First-principles data

a free-standing (111) film of 2 cation layers cut from polar orthorhombic (Pca21) ZrO2 (polar axis c, with 4 H2O taken up on each face per 46 Å² cell) was studied in r2SCAN+rVV10 (remark: not checked against measurements), where its mean bond length of O bound to 3 cations (at the polarization's negative face) equals 2.12 Å, its mean Bader charge of O bound to 3 cations (at the polarization's negative face) equals -1.32 e, its mean bond length of O bound to 4 cations (at the polarization's negative face) equals 2.20 Å, its mean Bader charge of O bound to 4 cations (at the polarization's negative face) equals -1.35 e, its mean bond length of OH bound to 1 cation (at the polarization's negative face) equals 2.06 Å and its mean Bader charge of OH bound to 1 cation (at the polarization's negative face) equals -0.66 e.